{"formula": "trigonal In3Ga5N4As4", "sg": "#156", "case": "zinc substituting for gallium (Zn_{Ga}) (site 2 of 5), 20% Zn", "xc": "GGA-PBEsol", "calculated energy gap between occupied and unoccupied states [eV]": 0.000}
{"formula": "monoclinic Sn6Ge3Si5", "sg": "#8", "case": "gallium substituting for tin (Ga_{Sn}) (site 3 of 6), 1 in 18", "xc": "r²SCAN+D3(BJ)-ATM", "calculated energy gap between occupied and unoccupied states [eV]": 0.000}
{"formula": "TiSi2-type RuAl2", "case": "gold substituting for aluminum (Au_{Al}), 1 in 16", "xc": "M11-L", "calculated energy gap between occupied and unoccupied states [eV]": 0.000}
{"formula": "LaHS2", "sg": "P21/m", "case": "neutral S vacancy (next to 4 La), 32-atom cell", "xc": "ωB97X", "calculated energy gap between occupied and unoccupied states [eV]": 4.547, "total spin moment per cell [Bohr magnetons]": 0.000, "largest on-site spin moment [Bohr magnetons]": 0.025}
{"formula": "InGaAlSb3", "sg": "Pm", "case": "Zn substituting for Al (site 2 of 2), 1 in 4", "xc": "DFT-LDA", "calculated energy gap between occupied and unoccupied states [eV]": 0.000}
{"formula": "YPd3Se4", "sg": "Pm-3n", "case": "neutral H interstitial, 32-atom cell", "xc": "HSE", "calculated energy gap between occupied and unoccupied states [eV]": 0.000}
{"formula": "triclinic SrMg2Bi2", "sg": "#2", "case": "yttrium substituting for strontium (Y_{Sr}), 1 in 5", "xc": "GGA-PBEsol", "calculated energy gap between occupied and unoccupied states [eV]": 0.000}
{"formula": "AgInTe2", "sg": "I-42d", "case": "Mo substituting for Ag, 25% Mo", "xc": "vdW-DF-cx", "remark": "doubtful: the moment doesn't fit the electron count, so bands are partly filled on this k-mesh", "calculated energy gap between occupied and unoccupied states [eV]": 0.000}
{"formula": "BaPt", "sg": "P63/mmc", "case": "Al substituting for Pt, 6.25% Al", "xc": "HSE", "calculated energy gap between occupied and unoccupied states [eV]": 0.000}
{"formula": "rhombohedral LaYO2", "sg": "#166", "case": "titanium substituting for yttrium (Ti_{Y}), 1 in 7", "xc": "HSE", "remark": "doubtful: the moment doesn't fit the electron count, so bands are partly filled on this k-mesh", "calculated energy gap between occupied and unoccupied states [eV]": 0.000, "total spin moment per cell [Bohr magnetons]": 1.5, "largest on-site spin moment [Bohr magnetons]": 1.090}
{"formula": "In4Ga2P5As", "sg": "Cm", "case": "neutral P vacancy (site 5 of 5), 36-atom cell", "xc": "GGA-PBEsol", "calculated energy gap between occupied and unoccupied states [eV]": 0.000}
{"formula": "trigonal Pt5S4Se6", "sg": "#156", "case": "neutral selenium antisite on the platinum site (Se_{Pt}) (site 2 of 5), 60-atom cell", "xc": "GFN1-xTB (tight binding)", "calculated energy gap between occupied and unoccupied states [eV]": 0.000}
{"formula": "trigonal HfPtS2Se2", "sg": "#156", "case": "arsenic substituting for selenium (As_{Se}) (next to 3 Pt), 1 in 8", "xc": "rVV10", "calculated energy gap between occupied and unoccupied states [eV]": 0.000}
{"formula": "GaAl3P3Sb", "sg": "P3m1", "case": "neutral Al vacancy (next to 4 P), 32-atom cell", "xc": "M05", "calculated energy gap between occupied and unoccupied states [eV]": 0.000}
{"formula": "beta-InSe", "case": "aluminum substituting for selenium (Al_{Se}), 1 in 16", "xc": "HSE06+D3(BJ)", "calculated energy gap between occupied and unoccupied states [eV]": 0.000}
{"formula": "monoclinic ZrSnS2Se2", "sg": "#12", "case": "tellurium substituting for selenium (Te_{Se}) (next to 1 Sn and 2 Zr), 1 in 8", "xc": "HSE06+D3(BJ)", "calculated energy gap between occupied and unoccupied states [eV]": 0.075}
{"formula": "tetragonal KNaS", "sg": "#129", "case": "neutral potassium vacancy defect (Vac_{K}), 24-atom cell", "xc": "HSE", "remark": "doubtful: the run may have ended in a false, metastable or unconverged electronic or spin state", "calculated energy gap between occupied and unoccupied states [eV]": 0.000, "largest on-site spin moment [Bohr magnetons]": 0.143}
{"formula": "Sn2Ge3SeTe4", "sg": "Cm", "case": "neutral Te vacancy (site 2 of 4), 30-atom cell", "xc": "rVV10", "calculated energy gap between occupied and unoccupied states [eV]": 0.000}
{"formula": "tetragonal MgHfIr2", "sg": "#123", "case": "cadmium substituting for magnesium (Cd_{Mg}), 1 in 8", "xc": "DFT-LDA", "calculated energy gap between occupied and unoccupied states [eV]": 0.000}
{"formula": "trirutile Ta2VO6", "case": "silicon substituting for oxygen (Si_{O}) (site 1 of 2), 1 in 24", "xc": "r²SCAN+rVV10", "remark": "not the ground state", "calculated energy gap between occupied and unoccupied states [eV]": 0.165}
{"formula": "rhombohedral Ge3Si", "sg": "#160", "case": "arsenic substituting for germanium (As_{Ge}) (site 4 of 12), 1 in 36", "xc": "GFN1-xTB (tight binding)", "calculated energy gap between occupied and unoccupied states [eV]": 0.000}
{"formula": "monoclinic In2Ga8P5Sb5", "sg": "#8", "case": "neutral antimony vacancy defect (Vac_{Sb}) (site 1 of 5), 40-atom cell", "xc": "optB88-vdW", "calculated energy gap between occupied and unoccupied states [eV]": 0.000}
{"formula": "monoclinic Ru4Ge3Si3", "sg": "#5", "case": "neutral silicon antisite on the ruthenium site (Si_{Ru}) (site 3 of 5), 40-atom cell", "xc": "DD-r²SCANH", "calculated energy gap between occupied and unoccupied states [eV]": 0.158}
{"formula": "trigonal Hf3Sn2S3Se7", "sg": "#156", "case": "chlorine substituting for sulfur (Cl_{S}) (site 2 of 3), 1 in 9", "xc": "r²SCAN+D3(BJ)-ATM", "calculated energy gap between occupied and unoccupied states [eV]": 0.000}
{"formula": "MgAl2O4 spinel", "sg": "Fd-3m", "case": "Ti substituting for Al, 1 in 16", "xc": "LC-ωPBE", "calculated energy gap between occupied and unoccupied states [eV]": 9.052, "total spin moment per cell [Bohr magnetons]": 1, "largest on-site spin moment [Bohr magnetons]": 0.772}
{"formula": "TiO2-II", "case": "iridium substituting for titanium (Ir_{Ti}), 1 in 8", "xc": "HSE", "calculated energy gap between occupied and unoccupied states [eV]": 1.471, "total spin moment per cell [Bohr magnetons]": 1, "largest on-site spin moment [Bohr magnetons]": 0.565}
{"formula": "monoclinic MoBr4", "sg": "#12", "xc": "r²SCAN", "calculated energy gap between occupied and unoccupied states [eV]": 0.000}
{"formula": "triclinic In7GaSe4S4", "sg": "#1", "xc": "rVV10", "calculated energy gap between occupied and unoccupied states [eV]": 0.170}
{"formula": "Si7Ge3Sn4", "sg": "P1", "xc": "HSE", "calculated energy gap between occupied and unoccupied states [eV]": 0.000}
{"formula": "cubic K2MnCl6", "sg": "#225", "case": "fluorine substituting for chlorine (F_{Cl}), 1 in 24", "xc": "RS-DDH", "calculated energy gap between occupied and unoccupied states [eV]": 2.662, "total spin moment per cell [Bohr magnetons]": 12, "largest on-site spin moment [Bohr magnetons]": 3.290}
{"formula": "zircon LuVO4", "case": "tungsten substituting for lutetium (W_{Lu}), 16.7% W", "xc": "DSH", "calculated energy gap between occupied and unoccupied states [eV]": 3.478, "total spin moment per cell [Bohr magnetons]": 3, "largest on-site spin moment [Bohr magnetons]": 0.796}
{"formula": "CoSe", "case": "sulfur substituting for selenium (S_{Se}) in a sheet, 1 in 18", "xc": "GGA-PBEsol", "calculated energy gap between occupied and unoccupied states [eV]": 0.000}